{"formula": "AgCd2InSe4", "sg": "I-42m", "case": "temperature: 300, grain: 20", "xc": "Boltzmann equation in r2SCAN+rVV10", "direction-averaged lattice contribution to the thermal conductivity at room temperature from Boltzmann transport theory at the r2SCAN level [W/(m·K)]": 1.40, "worst-direction phonon thermal conductivity k_ph at room temperature (Boltzmann transport, r2SCAN) [W/(m·K)]": 1.38, "lattice thermal conductivity anisotropy ratio κ_max/κ_min at room temperature (BTE, r2SCAN)": 1.04, "mean relative phonon linewidth at room temperature (BTE, r2SCAN) [%]": 3.65, "r2SCAN BTE coherent share of κ_lat at room temperature [%]": 8.17, "mean phonon thermal conductivity κ_ph at room temperature and 20 nm grain size calculated using r2SCAN with van der Waals corrections [W/(m·K)]": 0.701}
{"formula": "LaGaOSe2", "sg": "Pca21", "xc": "r2SCAN, Reuss's bound at 300 K", "B_R (300 K, r2SCAN) [GPa]": 53.4}